First-principles data

[r2SCAN+rVV10] hydroxylated β-Ga2O3(010) (initially 5.8 terminal and 5.8 bridging OH/nm²) with 11.6 OH/nm² replaced by Br, surface unit cell of 1.37 nm² (remark: a rebuilt layer, which a real surface needn't reach): change in vacuum level on surface modification, aligned to the potential in the slab interior = 1.52 eV
[RPBE//rev-vdW-DF2] splitting of adsorbed HF into fluorine and hydrogen adatoms on the ruthenium/silicon-terminated (110) face of RuSi with the CsCl crystal structure (remark: not checked against measurements): ΔE_rxn (species adsorbed separately) = -0.67 eV
[r²SCAN] amorphous oxide of In and Ga in the atomic ratio 1:5, O atom (bonded to 1 In and 2 Ga; 2.87 Å from the defect) at an O vacancy (charge +2; the missing O was bonded to 3 Ga; nearest metals Ga at 1.7 Å, Ga at 2.1 Å, Ga at 2.2 Å, Ga at 2.4 Å and Ga at 3.2 Å) (remark: not checked against measurements; a learned potential made the glass; without the cell's charged background, about 0.2 eV higher per unit of positive charge; with the core hole its sign may differ): O 1s binding energy shift without final-state effects, relative to the O average in the defect-free film = 0.47 eV, initial-state O 1s core-level binding energy shift relative to the same atom in the defect-free structure = 0.53 eV
[ωB97M-V//ωB97X-D3(BJ)] the gas-phase dissociation GaMe(NMe2)⁻ → Ga(NMe2) + CH3⁻ (remark: not checked against measurements): energy of dissociation at 0 K = 2.30 eV